How well do first-principles methods describe LuBr3 (R-3)?

Density: experiment: 5.17 g/cm³ (given as specific gravity) | calculated: r2SCAN+rVV10 5.31 g/cm³; optB86b-vdW 5.29 g/cm³; r2SCAN+D4 5.14 g/cm³; GGA-PBE 4.34 g/cm³; HSE06+D3 5.42 g/cm³